Crystal; System; Theory; Remark; Result
wurtzite Al0.75Sc0.25N with Zr on 6.25% of the cation sites and compensating vacancies on 2.08% of the cation sites; (0001) film at 0% biaxial strain, one quasi-random Al32Sc12Zr3N48 cell; r2SCAN+rVV10; -; "Al effective coordination number 4.0; average bond length of Al 1.902 angstrom; Sc effective coordination number 4.0; average bond length of Sc 2.086 angstrom; Zr effective coordination number 4.5; average bond length of Zr 2.104 angstrom"
zinc blende Al0.75Sc0.25N with Ca on 18.8% of the cation sites and compensating vacancies on 6.25% of the N sites; stress-free, one quasi-random Al27Sc12Ca9N45 cell; r2SCAN+rVV10; -; "Al effective coordination number 3.8; average bond length of Al 1.898 angstrom; Sc effective coordination number 3.9; average bond length of Sc 2.080 angstrom; Ca effective coordination number 3.3; average bond length of Ca 2.303 angstrom"
rock salt AlN with Ca on 12.5% of the cation sites and Hf on 12.5% of the cation sites; stress-free, one quasi-random Al36Ca6Hf6N48 cell; r2SCAN+rVV10; -; "Al effective coordination number 5.6; average bond length of Al 2.057 angstrom; Hf effective coordination number 5.8; average bond length of Hf 2.161 angstrom; Ca effective coordination number 5.8; average bond length of Ca 2.268 angstrom"
wurtzite-type AlN with calcium substituted on 16.7% and titanium on 16.7% of the cation sites; (0001) film at +1% biaxial strain, one quasi-random Al32Ca8Ti8N48 cell; r2SCAN+rVV10; -; "Al effective coordination number 3.9; average bond length of Al 1.910 angstrom; Ca effective coordination number 4.1; average bond length of Ca 2.285 angstrom; Ti effective coordination number 3.8; average bond length of Ti 1.930 angstrom"
(Zn, Si) co-doped layered hexagonal AlN with 25% Zn and 25% Si on the cation sites, layers held flat; stress-free, one quasi-random Al24Zn12Si12N48 cell; r2SCAN+rVV10; -; "Al effective coordination number 4.3; average bond length of Al 1.929 angstrom; Zn effective coordination number 4.4; average bond length of Zn 2.053 angstrom; Si effective coordination number 3.9; average bond length of Si 1.800 angstrom"
anatase TiO2 with 2 Al for Ti and 1 O vacancy in 16 formula units; one quasi-random cell, stress-free, space group P1; r2SCAN+rVV10; not checked against measurements; "effective coordination number (ECoN) of Al 5.5; maximum aluminum offset with respect to its site in the ideal structure 0.19 angstrom; maximum oxygen offset with respect to its site in the ideal structure 0.34 angstrom"
nonpolar layered hexagonal AlN with its layers kept flat and 25% of its cation sites taken by Sc in unbroken chains along c; stress-free, Al36Sc12N48 cell; r2SCAN+rVV10; -; "Al effective coordination number 4.5; average bond length of Al 1.964 angstrom; Sc effective coordination number 4.9; average bond length of Sc 2.098 angstrom; N effective coordination number 4.5; average bond length of N 1.994 angstrom"
cubic zinc-blende AlN with 33.3% of the cations substituted by Zn and 16.7% by Ta; stress-free, one quasi-random Al24Zn16Ta8N48 cell; r2SCAN+rVV10; -; "Al effective coordination number 3.9; average bond length of Al 1.891 angstrom; Ta effective coordination number 3.9; average bond length of Ta 1.939 angstrom; Zn effective coordination number 3.7; average bond length of Zn 2.022 angstrom"
wurtzite-type AlN with zinc substituted on 25% and titanium on 25% of the cation sites; stress-free, one quasi-random Al24Zn12Ti12N48 cell; r2SCAN+rVV10; -; "Al effective coordination number 3.9; average bond length of Al 1.892 angstrom; Zn effective coordination number 3.9; average bond length of Zn 2.025 angstrom; Ti effective coordination number 3.9; average bond length of Ti 1.916 angstrom"
antipolar orthorhombic HfO2 (space group Pbca) in which aluminum and yttrium substitute for 6.25% and 6.25% of the cations, respectively, and 3.12% of the oxygen sites are left empty to compensate; stress-free, one quasi-random Hf28Al2Y2O62 cell; r2SCAN+rVV10; -; "Al effective coordination number 5.4; average bond length of Al 1.930 angstrom; Hf effective coordination number 6.6; average bond length of Hf 2.122 angstrom; Y effective coordination number 6.3; average bond length of Y 2.264 angstrom"
wurtzite AlN doped with 8.33% Lu on the cation sites; (0001) film at +2% biaxial strain, one quasi-random Al44Lu4N48 cell; r2SCAN+rVV10; -; "Al effective coordination number 4.0; average bond length of Al 1.915 angstrom; Lu effective coordination number 4.1; average bond length of Lu 2.163 angstrom; N effective coordination number 3.9; average bond length of N 1.923 angstrom"
rock-salt phase of Al0.67Sc0.33N containing 8.33 at.% Mg (cation basis) and 8.33 at.% O (anion basis); stress-free, one quasi-random Al28Sc16Mg4N44O4 cell; r2SCAN+rVV10; -; "Al effective coordination number 5.8; average bond length of Al 2.069 angstrom; Sc effective coordination number 5.9; average bond length of Sc 2.159 angstrom; Mg effective coordination number 5.9; average bond length of Mg 2.141 angstrom"
wurtzite Al0.67Sc0.33N doped with 16.7% B on the cation sites; (0001) film at -2% biaxial strain, one quasi-random Al24Sc16B8N48 cell; r2SCAN+rVV10; -; "Al effective coordination number 4.0; average bond length of Al 1.884 angstrom; Sc effective coordination number 4.0; average bond length of Sc 2.074 angstrom; B effective coordination number 3.2; average bond length of B 1.533 angstrom"
wurtzite AlN with Nd on 33.3% of the cation sites; stress-free, one quasi-random Al32Nd16N48 cell; r2SCAN+rVV10; -; "Al effective coordination number 3.9; average bond length of Al 1.928 angstrom; Nd effective coordination number 4.0; average bond length of Nd 2.319 angstrom; N effective coordination number 3.1; average bond length of N 1.963 angstrom"
polar orthorhombic (Pca21) ZrO2 with Al on 12.5% of the cation sites and compensating vacancies on 3.12% of the O sites, with the dopants filling adjacent cation planes in turn, normal to the polar phase's b axis; stress-free, Zr28Al4O62 cell; r2SCAN+rVV10; the polar phase is strongly distorted; "Al effective coordination number 4.5; average bond length of Al 1.841 angstrom; Zr effective coordination number 6.4; average bond length of Zr 2.135 angstrom; O effective coordination number 3.0; average bond length of O 2.085 angstrom"
wurtzite AlN with In on 4.17% of the cation sites and Lu on 4.17% of the cation sites; stress-free, one quasi-random Al44In2Lu2N48 cell; r2SCAN+rVV10; -; "Al effective coordination number 4.0; average bond length of Al 1.896 angstrom; In effective coordination number 4.0; average bond length of In 2.112 angstrom; Lu effective coordination number 4.0; average bond length of Lu 2.132 angstrom"
monoclinic (P21/c) Hf0.5Zr0.5O2 with Al on 9.38% of the cation sites and P on 9.38% of the cation sites; stress-free, one quasi-random Hf13Zr13Al3P3O64 cell; r2SCAN+rVV10; -; "Al effective coordination number 5.1; average bond length of Al 1.915 angstrom; Hf effective coordination number 6.4; average bond length of Hf 2.110 angstrom; Zr effective coordination number 6.2; average bond length of Zr 2.119 angstrom"
wurtzite-type AlN with magnesium substituted on 6.25% and tungsten on 2.08% of the cation sites; stress-free, one quasi-random Al44Mg3WN48 cell; r2SCAN+rVV10; -; "Al effective coordination number 3.9; average bond length of Al 1.890 angstrom; Mg effective coordination number 3.9; average bond length of Mg 2.030 angstrom; W effective coordination number 4.0; average bond length of W 1.872 angstrom"
layered hexagonal phase of AlN with a scandium cation fraction of 41.7%, constrained to stay flat; stress-free, one quasi-random Al28Sc20N48 cell; r2SCAN+rVV10; -; "Al effective coordination number 4.6; average bond length of Al 1.985 angstrom; Sc effective coordination number 4.8; average bond length of Sc 2.115 angstrom; N effective coordination number 4.6; average bond length of N 2.032 angstrom"
wurtzite AlN doped with 8.33% Y on the cation sites; (0001) film at -1% biaxial strain, one quasi-random Al44Y4N48 cell; r2SCAN+rVV10; -; "Al effective coordination number 4.0; average bond length of Al 1.890 angstrom; Y effective coordination number 4.0; average bond length of Y 2.179 angstrom; N effective coordination number 3.8; average bond length of N 1.897 angstrom"
aluminum-doped Hf0.5Zr0.5O2, monoclinic P21/c polymorph, 6.25% cation-site substitution, 1.56% of O sites vacant as compensation; clamped to the polar phase's (001) plane at -3% biaxial strain, in its own lowest orientation, one quasi-random Hf15Zr15Al2O63 cell; r2SCAN+rVV10; -; "Al effective coordination number 5.3; average bond length of Al 1.911 angstrom; Hf effective coordination number 6.5; average bond length of Hf 2.099 angstrom; Zr effective coordination number 6.4; average bond length of Zr 2.104 angstrom"
wurtzite Al0.67Sc0.33N doped with 2.08% Y on the cation sites; stress-free, one quasi-random Al31Sc16YN48 cell; r2SCAN+rVV10; -; "Al effective coordination number 4.0; average bond length of Al 1.910 angstrom; Sc effective coordination number 4.0; average bond length of Sc 2.076 angstrom; Y effective coordination number 3.9; average bond length of Y 2.192 angstrom"
wurtzite AlN doped with 50% Er on the cation sites; stress-free, one quasi-random Al24Er24N48 cell; r2SCAN+rVV10; -; "Al effective coordination number 3.9; average bond length of Al 1.922 angstrom; Er effective coordination number 4.1; average bond length of Er 2.236 angstrom; N effective coordination number 3.4; average bond length of N 2.018 angstrom"
wurtzite AlN with Zn on 4.17% of the cation sites and Hf on 4.17% of the cation sites; stress-free, one quasi-random Al44Zn2Hf2N48 cell; r2SCAN+rVV10; -; "Al effective coordination number 4.0; average bond length of Al 1.892 angstrom; Zn effective coordination number 4.0; average bond length of Zn 2.028 angstrom; Hf effective coordination number 4.0; average bond length of Hf 2.030 angstrom"